PBEsol+DMFT predicts that B2 VRu in Pm-3m has a largest long-lived d-shell local moment in the paramagnetic state of 0.444 Bohr magnetons and a largest instantaneous d-shell moment m_inst of 1.888 Bohr magnetons.

PBEsol+DMFT gives a (100) slab of inverse trirutile V₂WO₆ (4.6 Å film) a largest long-lived d-shell local moment in the paramagnetic state of 1.905 Bohr magnetons and a largest instantaneous d-shell moment m_inst of 2.161 Bohr magnetons.

PBEsol+DMFT gives a (112̄0) slab of hexagonal GaNiTa in P6̄m2, no. 187 (6.2 Å film) a largest long-lived d-shell local moment in the paramagnetic state of 0.118 Bohr magnetons, a largest instantaneous d-shell moment m_inst of 1.065 Bohr magnetons and a m*/m_band of 1.173.

PBEsol+DMFT predicts that a (001) slab of monoclinic VAgBaTe₃ in P2₁/m, no. 11 (9.5 Å film) has a largest long-lived d-shell local moment in the paramagnetic state of 2.469 Bohr magnetons and a largest instantaneous d-shell moment m_inst of 2.797 Bohr magnetons.

PBEsol+DMFT predicts that the (101) surface of FeRh4 in I4/mmm (7.9 Å film) (remark: not the ground state) has a largest long-lived d-shell local moment in the paramagnetic state of 2.769 Bohr magnetons and a largest instantaneous d-shell moment m_inst of 2.964 Bohr magnetons.

PBEsol+DMFT predicts that tetragonal PdCoTi₄ in P4/mmm, no. 123 has a largest long-lived d-shell local moment in the paramagnetic state of 0.366 Bohr magnetons and a largest instantaneous d-shell moment m_inst of 1.670 Bohr magnetons.

PBEsol+DMFT gives a (110) slab of tetragonal AgNiMg₂ in P4/mmm, no. 123 (6.5 Å film) a largest long-lived d-shell local moment in the paramagnetic state of 0.062 Bohr magnetons, a largest instantaneous d-shell moment m_inst of 0.870 Bohr magnetons and a m*/m_band of 1.113.

PBEsol+DMFT predicts that Fe-site Mn (MnFe) in CsCl-type FeSi (1 in 16) has a largest long-lived d-shell local moment in the paramagnetic state of 0.070 Bohr magnetons and a largest instantaneous d-shell moment m_inst of 1.676 Bohr magnetons.

PBEsol+DMFT predicts that a two-dimensional structure of orthorhombic TiS₃ in Cmcm, no. 63 (1 layer) has a largest long-lived d-shell local moment in the paramagnetic state of 0.000 Bohr magnetons and a largest instantaneous d-shell moment m_inst of 1.485 Bohr magnetons.

PBEsol+DMFT gives tetragonal Ga₃Fe in P4₂/mnm, no. 136 a largest long-lived d-shell local moment in the paramagnetic state of 0.038 Bohr magnetons and a largest instantaneous d-shell moment m_inst of 1.667 Bohr magnetons.

PBEsol+DMFT predicts that Mg-site Ru (RuMg) (site 1 of 2) in β-MoMgO₄ (1 in 4) has a largest long-lived d-shell local moment in the paramagnetic state of 0.000 Bohr magnetons and a largest instantaneous d-shell moment m_inst of 1.555 Bohr magnetons.

PBEsol+DMFT gives a neutral vacant Ga site (VGa) (8-fold site) in tetragonal Ga₃Co₄Fe in P4/mmm, no. 123 (32-atom cell) a largest long-lived d-shell local moment in the paramagnetic state of 2.588 Bohr magnetons and a largest instantaneous d-shell moment m_inst of 2.798 Bohr magnetons.